At the r2SCAN meta-GGA level, monoclinic Cu$_{4}$NiGe$_{2}$S$_{7}$ (No. 5) shows a maximum local magnetic moment of 1.20 μB, a μ_0M_s of 0.00 T, a Fermi-level spin polarization magnitude of 0.0 % and an E(lowest non-FM order) − E(FM) of -11 meV per magnetic atom.

At the r2SCAN meta-GGA level, rhombohedral EuBe(BF$_{4}$)F$_{3}$ (No. 160) shows a volume of 12.6 A^3/atom.

At the r2SCAN meta-GGA level, tetragonal CsBe$_{4}$P$_{3}$ (No. 123) shows a magnetization M of 0.00 μB/atom.

According to r2SCAN meta-GGA, triclinic Hg$_{6}$Ge$_{3}$S$_{11}$ (No. 1) has a volume of 25.4 A^3/atom.

At the HSE06 hybrid DFT level, α-AgVO$_{3}$ shows a computed E$_{g}$ (direct) of 3.18 eV.

According to HSE06 hybrid DFT, trigonal BaAlSiH (No. 156) has a magnetization M of 0.00 μB/atom.

At the r2SCAN+rVV10 with independent particles and HSE06's gap, where absorption reaches 1 per μm level, InCs2AsCl6 (Fm-3m, cubic) (gap: HSE06, wavelength: 589, thickness: 500) shows a threshold energy hν for an absorption coefficient of 1 per micron of 0.58 eV.

At the r2SCAN meta-GGA level, tetragonal NdRe$_{2}$Si$_{2}$B (No. 123) shows a mass per unit volume of 10.21 g/cm3, a ΔE vs. competing phases of 34 meV atom⁻¹ and an electronic DOS g(E$_{F}$) of 0.47 per eV per atom.

According to r2SCAN meta-GGA, cubic AcIrS (No. 198) has a heat of formation of -1.11 eV per atom.

At the r2SCAN+rVV10 level, cubic RbSnI$_{3}$ (No. 198) shows a mass per unit volume of 3.92 g/cm3 and an energy of cohesion of 2.69 eV per atom.

According to r2SCAN meta-GGA, LuB3O6 (P21) has a modulus of elasticity in shear of 86 GPa and a modulus of elasticity in tension of 218 GPa.

At the r2SCAN meta-GGA level, tetragonal CsOsO$_{4}$ (No. 88) shows a maximum local magnetic moment of 0.30 μB and a μ_0M_s of 0.00 T.

According to rev-vdW-DF2, 3R-TaSe$_{2}$ has a magnetization M of 0.00 μB/atom.

At the r2SCAN+rVV10 level, CsGaCrF6 (P41) shows a mass per unit volume of 4.35 g/cm3 and an energy of cohesion of 4.39 eV per atom.

At the PBEsol+DMFT at 600 K, paramagnetic level, monoclinic MgVSi$_{2}$O$_{6}$ (No. 15) shows a largest DMFT instantaneous on-site magnetic moment (z component) of 3.01 μB, a largest screened local moment along one axis from paramagnetic DMFT of 2.9 μB and an E$_{g}$ (DMFT, paramagnetic) of 3.1 eV.

According to DFT (PBE), CuP2 (P21/c) has a mass per unit volume of 4.26 g/cm3, a ΔE vs. competing phases of -23 meV atom⁻¹ and an energy of cohesion of 3.63 eV per atom. In experiments on CuP2 (P21/c), the density is 4.2 g/cm³ (CuP2 type, 298 K).